## hexagonal boron nitride, O_N center, at the measured lattice, charge 0, spin 1/2, about Cs symmetry, nucleus: B with 2 N at 1.47 Å and 1 O at 1.61 Å, with the most spin
PBEsol on HSE06 geometries results
a_iso(¹¹B): 294 MHz
axial part b of the boron-11 hyperfine tensor (where A∥ = a + 2b): 31.6 MHz
¹¹B quadrupolar coupling constant C_Q: 2.47 MHz
N↑ − N↓ in the atom's Voronoi cell: 0.541 electrons

## alpha-quartz silica (#154), nearest-neighbor C_O–B_Si pair, charge 0, spin 1/2, about C1 symmetry, nucleus: B with 2 O at 1.35 to 1.36 Å and 1 C at 1.55 Å, part of the defect, 1.55 Å from the atom with the most spin
r²SCAN on HSE06 geometries results
remark: in a test radical the isotropic part was over 25% off the all-electron value
a_iso(¹¹B): -37.3 MHz
axial part b of the boron-11 hyperfine tensor (where A∥ = a + 2b): 1.80 MHz

## 4H-SiC (P63mc), B on C's site next to interstitial O, 4H polytype, charge 0, spin 1/2, on the hexagonal site of C, about Cs symmetry, nucleus: B with 1 O at 1.40 Å and 3 Si at 1.89 to 2.09 Å, part of the defect and with the most spin
hybrid DFT (HSE06) results
remark: this charge is never the stable one; in a test radical the isotropic part was over 25% off the all-electron value
a_iso(¹¹B): 26.0 MHz
axial part b of the boron-11 hyperfine tensor (where A∥ = a + 2b): 30.0 MHz

## Si (silicon), nearest-neighbor Ga_Si–B_Si pair, charge -1, spin 1/2, about C3v symmetry, nucleus: B with 3 Si at 2.05 Å and 1 Ga at 2.32 Å, part of the defect and with the most spin
DD-PBE0 on HSE06 geometries results
remark: probably depends on the cell's size
a_iso(¹¹B): 13.0 MHz
axial part b of the boron-11 hyperfine tensor (where A∥ = a + 2b): 10.9 MHz
¹¹B quadrupolar coupling constant C_Q: 0.98 MHz
N↑ − N↓ in the atom's Voronoi cell: 0.177 electrons